[r²SCAN+rVV10] W3NiB3 (space group Cmcm): largest intraband plasma frequency = 4.42 eV, plasma frequency anisotropy ω_p,max/ω_p,mid = 1.0
[r²SCAN+rVV10] orthorhombic BaSn2Ge4 (space group Cmcm): largest intraband plasma frequency = 5.91 eV, plasma frequency anisotropy ω_p,max/ω_p,mid = 2.4
[r²SCAN+rVV10] NaScI3 (space group P-6c2): largest intraband plasma frequency = 3.05 eV, plasma frequency anisotropy ω_p,max/ω_p,mid = 3.9
[r²SCAN+rVV10] KScI3 (space group P63/mmc): largest intraband plasma frequency = 2.90 eV, plasma frequency anisotropy ω_p,max/ω_p,mid = 3.6
[r²SCAN+rVV10] monoclinic TaNbSe2S4 (space group P2_1/m): largest intraband plasma frequency = 2.65 eV, plasma frequency anisotropy ω_p,max/ω_p,mid = 2.6
[r²SCAN+rVV10] monoclinic La2SiCl2 (space group C2/m): largest intraband plasma frequency = 3.36 eV, plasma frequency anisotropy ω_p,max/ω_p,mid = 4.1